DFT results

Cd<sub>3</sub>ZnS<sub>3</sub>Te (R3m, No. 160)
functional: PBEsol+D3(BJ)
electron band mass: 0.11 m_e

Ba<sub>2</sub>AuP (R-3m, No. 166)
functional: hybrid DFT (HSE06)
mean atomic volume: 38 A^3/atom

Mg2CdZnS4 (I-42m), Bi substituting for Cd, 1 in 4
functional: DFT (r2SCAN)
a: 5.792 Å
c lattice constant: 10.96 Å
average distance from the impurity site to the 4 nearest atoms: 2.763 Å
volume change per atom: 2.220 %

(100) Fe<sub>2</sub>CoPdNi<sub>2</sub> surface (C2/m, No. 12), d<sub>slab</sub> = 7.5 Å
functional: DFT-PBEsol
surface energy: 2.4 J m⁻²

(0001) Mg<sub>3</sub>Y<sub>2</sub>Au<sub>4</sub> surface (P-3m1, No. 164), d<sub>slab</sub> = 9.5 Å
functional: optB88-vdW
remark: doubtful: it includes the strain energy of another functional's geometry
surface energy: 0.9 J m⁻²

In<sub>2</sub>Ga<sub>2</sub>P<sub>3</sub>As (Cm, No. 8), Al at the In position (AlIn) (next to 4 P), 1 in every 8 substituted
functional: DFT-PBEsol
substitutional energy: -0.7 eV

beta-KSiH<sub>3</sub> (Pnma, No. 62), Ga at the Si position (GaSi), 1 in every 8 substituted
functional: PBEsol+D3
net spin magnetic moment per cell: 1 μ_B
maximum site-projected spin moment: 0.477 μ_B

GdScO<sub>3</sub> (P2<sub>1</sub>/m, No. 11)
functional: DFT (r2SCAN)
enthalpy of formation: -3.7 eV atom⁻¹

BaLaAgS<sub>3</sub> (P2<sub>1</sub>/m, No. 11), neutral S on the Ag site (SAg), 24-atom cell, chemical potentials of the pure elements
functional: DFT (r2SCAN)
formation energy: 1.3 eV

MgPd<sub>6</sub>Ag<sub>5</sub> (Cmmm, No. 65)
functional: PET-MAD-S 1.6 (machine-learned potential)
remark: without LO-TO splitting
highest-frequency Γ mode without LO–TO splitting: 238 cm-1

Co<sub>2</sub>AgAl<sub>3</sub> (P4/mmm, No. 123), neutral Al monovacancy (VAl) (8-fold site), calculated in a cell of 24 atoms
functional: PBEsol+DMFT
maximum PM-phase persistent d-shell moment: 0.112 μ_B
largest equal-time local magnetic moment of any d shell: 1.333 μ_B

YNiAl3 (Pnma), (001) surface, 5.3 Å film
functional: DFT (r2SCAN)
mean nearest-neighbour distance: 2.464 Å
film thickness measured between the outermost atomic centers: 4.583 Å
smallest interatomic separation: 2.295 Å